Simulation summary

| Formula | System | Functional | Remark | E_ads of the molecule (negative = bound) [eV] |
|---|---|---|---|---|
| OH-terminated amorphous SiO2 (4.1 OH nm⁻²) | MoO2Cl2 adsorbed on a full inhibitor layer of trimethoxy(phenyl)silane (bound by SiPh(OMe)3 + H* → SiC8H11O2* + CH4O; 2.1 per nm²), less one molecule per cell,, 1.45 nm² supercell | rev-vdW-DF2//r2SCAN+rVV10 | not checked against measurements; one patch of a glass that a learned potential made; the reference layer relaxed to a lower form; the slab has a lower form | -0.80 |
| Mo(110) (clean surface) | tetrakis(dimethylamido)zirconium adsorbed, 1.12 nm² supercell | r2SCAN+rVV10 | crowded by its periodic images | -3.87 |
| W(110) (clean surface) | NH3 adsorbed on a full inhibitor layer of acetic acid (bound by AcOH → C2H3O2* + ½ H2; 7.4 per nm²), 1.48 nm² supercell | optB88-vdW//r2SCAN+rVV10 | r2SCAN+rVV10 missed its lab check on layers' densities and losses | -0.21 |
| β-Si3N4(0001) surface with OH and NH densities of 6.0 and 6.0 nm⁻², respectively | MoO2Br2 adsorbed, 1.50 nm² supercell | HSE06-D3(BJ)//r2SCAN+rVV10 | not checked against measurements; the slab has a lower form | -0.91 |
| OH-terminated amorphous Al2O3 (7.2 OH nm⁻²) | butylsilane adsorbed, 1.11 nm² supercell | ωB97M-V//r2SCAN+rVV10 | not checked against measurements; includes a surface proton's move; one patch of a glass that a learned potential made; the slab has a lower form | -0.88 |
| amorphous HfO2 with 6.7 OH per nm² | HfCl4 adsorbed on a full inhibitor layer of ethanethiol (bound by EtSH + OH* → C2H5S* + H2O; 3.3 per nm²), 1.19 nm² cell | r2SCAN+rVV10 | not checked against measurements; includes a rearrangement of the surface; one patch of a glass that a learned potential made | -1.43 |
| clean (100) surface of TiN | tricarbonyl(trimethylenemethane)ruthenium adsorbed, 1.16 nm² supercell | rev-vdW-DF2//r2SCAN+rVV10 | not checked against measurements | -1.04 |
| Cu(111) (clean surface) | MoCl5 adsorbed on a full inhibitor layer of acetic acid (bound by AcOH → C2H3O2* + ½ H2; 6.7 per nm²), less one molecule per cell,, 1.48 nm² supercell | optB88-vdW//r2SCAN+rVV10 | not checked against measurements; it binds more strongly between the inhibitors; the adsorbed precursor is ionized, so this holds only at about one per cell | -1.35 |
| Ru(0001) (clean surface) | RuO4 adsorbed on a full inhibitor layer of 1,2,4-triazole (bound by triazole → C2H3N3*; 3.8 per nm²), 1.57 nm² supercell | rev-vdW-DF2//r2SCAN+rVV10 | not checked against measurements | -2.24 |
| Si(110), with one H on each top Si atom | aniline adsorbed, 1.25 nm² cell | rev-vdW-DF2//r2SCAN+rVV10 | not checked against measurements | -0.48 |